| Compound | Symmetry | Method | Result |
|---|---|---|---|
| C12H8Br2N4Ni | Fdd2, orthorhombic | r2SCAN+rVV10 | electron mass (along c) 1.2 m_e |
| H1 La1 O1 Se1 | P2_1/m, monoclinic | r2SCAN meta-GGA | electron mass (along b) 1.1 m_e; electron mass (at 8° from a) 1.4 m_e; electron mass (at 8° from the normal to the ab plane) 2.2 m_e |
| F4 Pu1 Tl1 | P4/mmm, tetragonal | r2SCAN meta-GGA | electron mass (in the ab plane) 11 m_e |
| Li1 Pm1 Se2 | R-3m, rhombohedral | r2SCAN meta-GGA | electron mass (in the ab plane) 0.42 m_e; electron mass (along c) 0.50 m_e |
| Cu1 Ga3 P2 Se2 | P-4m2, tetragonal | r2SCAN meta-GGA | electron mass (in the ab plane) 0.13 m_e; electron mass (along c) 0.15 m_e |
| K2Mg(SO4)2·2H2O | P-1, triclinic | r2SCAN meta-GGA | electron mass (at 12° from [111]) 0.49 m_e; electron mass (at 8° from [11−1]) 0.52 m_e; electron mass (at 15° from a) 0.54 m_e |
| Ge1 K2 P2 | Ibam, orthorhombic | r2SCAN+rVV10 | electron mass (along c) 0.68 m_e; electron mass (along a) 1.2 m_e; electron mass (along b) 2.1 m_e |
| LiInI4 | P21/c | r2SCAN+rVV10 | electron mass (normal to the bc plane) 0.87 m_e; electron mass (along b) 3.2 m_e; electron mass (along c) 4.3 m_e |
| Ir1 Li6 O6 Tl1 | R-3m, rhombohedral | r2SCAN meta-GGA | electron mass (in the ab plane) 7.4 m_e; electron mass (along c) 7.9 m_e |
| ordered Hf0.75Zr0.25O2 | I-42m, tetragonal | r2SCAN meta-GGA | electron mass (in the ab plane) 0.90 m_e; electron mass (along c) 3.4 m_e |
| Br1 H3 K4 | P-3m1, trigonal | r2SCAN+rVV10 | electron mass (in the ab plane) 0.70 m_e; electron mass (along c) 0.40 m_e |
| C22H16O2 | Pc, monoclinic | r2SCAN+rVV10 | electron mass (along b) 6.3 m_e; electron mass (along c) 8.5 m_e |
| F6 Rb3 W1 | P4/mnc, tetragonal | r2SCAN+U | electron mass (in the ab plane) 0.51 m_e; electron mass (along c) 0.53 m_e |
| Ag1 S3 Sn2 Te1 | R-3m, rhombohedral | r2SCAN+rVV10 | electron mass (in the ab plane) 0.57 m_e; electron mass (along c) 0.60 m_e |
| CaRuO3 | R-3 | r2SCAN meta-GGA | electron mass (in the ab plane) 12 m_e; electron mass (along c) 41 m_e |
| Ac1 Br1 Pt1 | P-3m1, trigonal | r2SCAN+rVV10 | electron mass (in the ab plane) 1.2 m_e; electron mass (along c) 11 m_e |
| Cs2OsO5 | Fmm2 | r2SCAN+rVV10 | electron mass (along c) 3.4 m_e; electron mass (along a) 5.6 m_e; electron mass (along b) 8.3 m_e |
| Cs1 Mg1 Nd1 Te3 | Cmcm, orthorhombic | r2SCAN+rVV10 | electron mass (along a) 0.27 m_e; electron mass (along c) 0.93 m_e; electron mass (along b) 1.5 m_e |
| Na1 S8 V5 | Cm, monoclinic | r2SCAN meta-GGA | electron mass (at 5° from the normal to the ab plane) 0.89 m_e; electron mass (at 5° from a) 2.1 m_e; electron mass (along b) 9.2 m_e |
| ZrP2S7 | Fddd | r2SCAN+rVV10 | electron mass (along c) 1.4 m_e; electron mass (along a) 4.8 m_e; electron mass (along b) 5.2 m_e |
| Co1 Np1 S3 Tl1 | Cmcm, orthorhombic | r2SCAN meta-GGA | electron mass (along a) 2.2 m_e; electron mass (along c) 2.7 m_e |
| I1 O4 Pb1 Tc1 | C2/m, monoclinic | r2SCAN+rVV10 | electron mass (at 12° from a) 2.2 m_e; electron mass (along b) 4.3 m_e; electron mass (at 12° from the normal to the ab plane) 9.5 m_e |
| Dy1 Ho2 K3 O6 | C2/m, monoclinic | r2SCAN meta-GGA | electron mass (at 10° from the normal to the ab plane) 0.66 m_e; electron mass (across that direction) 0.67 m_e |
| Bi2 Br1 I1 Se2 | P3m1, trigonal | r2SCAN+rVV10 | electron mass (in the ab plane) 0.31 m_e; electron mass (along c) 11 m_e |
| Ra1 S2 Tl2 | R-3m, rhombohedral | r2SCAN+rVV10 | electron mass (in the ab plane) 0.43 m_e; electron mass (along c) 0.62 m_e |
| Ba3 Fe2 O9 Ti1 | P-3m1, trigonal | r2SCAN+U | electron mass (in the ab plane) 4.2 m_e; electron mass (along c) 20 m_e |
| Br2 Si1 Y2 | P-3m1, trigonal | r2SCAN+rVV10 | electron mass (in the ab plane) 0.21 m_e; electron mass (along c) 1.2 m_e |
| Mn1 O13 Pb4 Sb3 | Cm, monoclinic | r2SCAN+U | electron mass (at 2° from [10−1]) 0.30 m_e; electron mass (at 22° from the normal to the ab plane) 0.32 m_e; electron mass (along b) 0.34 m_e |
| Br1 Cs2 N2 | C2/m, monoclinic | r2SCAN+rVV10 | electron mass (at 3° from a) 1.6 m_e; electron mass (along b) 4.3 m_e; electron mass (at 3° from the normal to the ab plane) 7.3 m_e |
| Ag1 La1 O1 Te1 | P4/nmm, tetragonal | r2SCAN meta-GGA | electron mass (in the ab plane) 1.3 m_e; electron mass (along c) 0.84 m_e |
| Ag1 Ba1 Cr1 Se3 | P2_1/m, monoclinic | r2SCAN meta-GGA | electron mass (along b) 1.1 m_e; electron mass (along c) 2.5 m_e; electron mass (normal to the bc plane) 26 m_e |
| Fe1 Ni2 O6 Sb1 | R3, rhombohedral | r2SCAN+U | electron mass (in the ab plane) 12 m_e |